[HSE06] Pd2B (Pnnm), (001) slab, 4.7 Å film: calculated band-gap energy = 0.00 eV